DFT results

## YTiGe (space group P4/nmm)
DFT (r2SCAN) results
density of states within about 0.2 eV of the Fermi energy: 0.920 states/eV per atom

## tin dioxide (space group P3₂21), (0001) face, slab thickness = 6.3 Å
DFT-PBEsol results
mean nearest-neighbor separation: 1.979 Å
film thickness (nucleus to nucleus): 3.184 Å
minimum interatomic distance: 1.930 Å

## ordered Ta₀.₅Nb₀.₅C (space group P6̄m2)
DFT-PBEsol results
ΔH_f: -0.23 eV per atom

## PbSrTi₂O₆ (space group P4mm)
PBEsol+U results
calculated width of the largest electronic gap close to E_F: 2.157 eV
calculated E_LUMO − E_HOMO: 2.157 eV
measured: Pb0.5Sr0.5TiO3 (alloy): optical gap = 3.55 eV (film)

## AlIn₂Ga₃As₆ (space group P31m), (101̄0) face, slab thickness = 12.3 Å
HSE06@PBE results
calculated minimum direct energy gap: 1.635 eV

## gadolinium scandate (space group Pnma), (1 0 0) face, slab thickness = 8.7 Å
DFT-PBE results
conduction band minimum below the vacuum level: 2.86 eV

## CaMg₂I₆, neutral Mg vacancy in a sheet, supercell of 27 atoms
DFT-PBEsol results
calculated width of the largest electronic gap close to E_F: 1.794 eV
calculated E_LUMO − E_HOMO: 1.277 eV

## zircon-type gadolinium vanadate
DFT-PBE results
calculated E_gap: 2.86 eV

## TaSiC₂ (space group P6₃mc)
DFT-PBEsol results
density of states within about 0.2 eV of the Fermi energy: 0.364 states/eV per atom

## spinel ZnCr₂Se₄, neutral Se vacancy, supercell of 28 atoms
DFT (LDA) results
remark: doubtful: the moment doesn't fit the electron count, so bands are partly filled on this k-mesh
cell spin magnetic moment: 25.87 Bohr magnetons
maximum local spin moment: 3.685 Bohr magnetons

## 4H-zinc sulfide, Ga substituting for Zn (site 2 of 2), +1.6% biaxial strain in the (0001) plane, 1/16 doping
DFT-PBEsol results
remark: doubtful: the moment doesn't fit the electron count, so bands are partly filled on this k-mesh
cell spin magnetic moment: 0.669 Bohr magnetons
maximum local spin moment: 0.188 Bohr magnetons

## manganese disulfide (space group Pa3̄)
SevenNet-0 (machine-learned potential) results
atomic volume: 14.0 Å³/atom

## LaScTa₂O₈ (space group Cm)
revPBE results
remark: doubtful: it includes the strain energy of another functional's geometry
E_mix (ref. LaTaO₄ and ScTaO₄, both Cmc21): 6.942 meV/atom

## TiSiC₂ (space group R3m), P substituting for C (next to 1 Si and 3 Ti), 1 out of 14
PET-OMat-S (machine-learned potential) results
substitution energy: 0.16 eV

## InGa₄AlAs₆ (space group P3m1), neutral As vacancy (site 1 of 6), 36-atom simulation cell, with respect to the elemental phases
DFT-PBEsol results
defect formation enthalpy ΔH_f: 3.11 eV

## MoGeSi (space group C2/m), (1 1 0) face, slab thickness = 6.0 Å
DFT-PBEsol results
mean nearest-neighbor separation: 2.539 Å
film thickness (nucleus to nucleus): 4.895 Å
minimum interatomic distance: 2.500 Å

## Hf₅TiN₆ (space group P4/mmm)
PET-MAD-S 1.6 (machine-learned potential) results
bulk modulus B: 230 GPa

## Ge₂ZrTiO₈ (space group I4̄)
SevenNet-0+D3(BJ) (machine-learned potential) results
atomic volume: 10.1 Å³/atom

## C15 ZrV₂, neutral vanadium vacancy, supercell of 24 atoms
DFT (r2SCAN) results
mean radial displacement of the defect's first coordination shell (positive outward): -0.118 Å
maximum change in position of a host atom: 0.146 Å

## ThRhGa (space group P-62m)
DFT (LDA) results
density of states within about 0.4 eV of the Fermi energy: 0.655 states/eV per atom

## ordered Ga₀.₇₅Al₀.₂₅N (space group P3m1), neutral Ga-on-Al antisite, supercell of 32 atoms
HSE06@PBE results
calculated width of the largest electronic gap close to E_F: 3.376 eV
calculated E_LUMO − E_HOMO: 3.376 eV
measured: Ga0.75Al0.25N (alloy, amorphous): optical gap = 4.1 eV (film, from transmission cutoff near 300 nm, UV-visible transmission)

## ruthenium, slab model of the (001) surface, approx. thickness 9 Å, Ni instead of the outermost Ru
DFT-PBEsol results
density of states within about 0.2 eV of the Fermi energy: 1.283 states/eV per atom

## ordered Ge₀.₈Si₀.₂ (space group C2/m), (1 0 0) face, H-terminated 17.1 Å slab
DFT (LDA) results
remark: doubtful: the cell's symmetry or starting geometry may have kept it from a lower structure
surface energy γ relative to the bulk crystal and gas-phase H₂: 0.340 J/m^2

## Ti₃Ni₃CdSi₂ (space group Amm2)
MACE-MPA-0 (machine-learned potential) results
remark: doubtful: the cell and its end members may not have kept one structure
E_mix (ref. TiNiCd and TiNiSi, both P6̄2m): 10.66 meV/atom

## cotunnite (lead chloride) (space group Pnma), (0 1 0) face, slab thickness = 9.0 Å
HSE06@PBE results
conduction band minimum below the vacuum level: 3.28 eV

## TaWS₄ (space group Pmma), 2D slab, 4 monolayers
PBE+D3(BJ) results
mean nearest-neighbor separation: 2.424 Å
thickness excluding van der Waals radii: 21.16 Å
average layer-to-layer distance: 6.001 Å

## BaCoFeAs₂ (space group I4̄m2), (1 0 0) face, slab thickness = 7.7 Å
DFT-PBEsol results
remark: doubtful
mean nearest-neighbor separation: 2.447 Å
film thickness (nucleus to nucleus): 6.444 Å
minimum interatomic distance: 2.188 Å

## LuLaTe₆ (space group Amm2)
PBE+D3(BJ) results
remark: doubtful
density of states within about 0.2 eV of the Fermi energy: 0.254 states/eV per atom

## SnGe₃Se₂Te₂ (space group P1), neutral Te vacancy (next to 5 Ge and 1 Sn), supercell of 32 atoms
DFT-PBEsol results
mean radial displacement of the defect's first coordination shell (positive outward): -0.239 Å
maximum change in position of a host atom: 1.028 Å

## SnGe₄Si (space group Imm2)
PET-OMat-S (machine-learned potential) results
atomic volume: 25.2 Å³/atom

## GaAl2N2As (space group P21)
DFT-PBE results
G_Hill: 72.91 GPa
E_VRH: 184.1 GPa

## La₃YGe₂I₄ (space group Pm)
PBE+D3(BJ) results
remark: doubtful: the gap is so narrow that the bands may be inverted
electron band mass: 0.31 m₀